compound; space group; case; theory; density of states within about 0.2 eV of the Fermi level [states/eV per atom]; mean Fermi velocity [10⁵ m/s]; energy relative to the unstrained cell [meV/atom]; mean in-plane stress, positive in tension [GPa]
PtAgCuAl; Pmmm; -1% biaxial strain in the (001) plane; GGA-PBE; 0.370; 7.078; 2.079; -2.360